DFT results

r²SCAN ΔSCF on HSE06 geometries run on SiO₂ on (001) silicon, O atom (bonded to 2 Si at 1.61 to 1.63 Å with an angle of 147°; 3.1 Å from the defect's centre; 1.0 Å into the Si from the interface) at a Si dangling bond (backed by three Si, a model of the Pb1 centre) with B in place of the Si (charge 0; 1.1 Å into the Si from the interface) in a stack (remark: atoms' shifts narrowly missed their lab check; one small model of the interface) finished: core-level O 1s binding-energy shift (relative to the same atom without the defect) = -0.18 eV